{"compound": "CuFe2SnC2O4F12", "space_group": "C2/c", "system": "(20-3) facet", "method": "r2SCAN+rVV10", "remark": "may be polar", "γ_surf [J/m²]": 0.54}
{"compound": "Cs2FeVSe4", "space_group": "P4222", "system": "(001) surface", "method": "r2SCAN+rVV10", "remark": "may be polar", "γ_surf [J/m²]": 0.79}
{"compound": "BaSrAu2As2", "space_group": "Pnnm", "system": "(201) facet", "method": "r2SCAN+rVV10", "γ_surf [J/m²]": 0.81}
{"compound": "BeB2N2", "space_group": "Pnnm", "system": "(130) facet", "method": "DFT-r2SCAN", "remark": "perhaps lowered by a distortion", "γ_surf [J/m²]": 0.67}
{"compound": "Rh2S3", "space_group": "R-3", "system": "(01-15) surface", "method": "DFT-r2SCAN", "γ_surf [J/m²]": 0.90}
{"compound": "ZrNbFe2Ru2Sn2", "space_group": "P-4m2", "system": "(100) facet", "method": "r2SCAN+rVV10", "γ_surf [J/m²]": 2.05}
{"compound": "K3SnTe3", "space_group": "C2/m", "system": "(110) surface", "method": "DFT-r2SCAN", "γ_surf [J/m²]": 0.21}
{"compound": "TaNiB", "space_group": "P-62m", "system": "(11-20) surface, no spin", "method": "DFT-r2SCAN", "γ_surf [J/m²]": 3.40}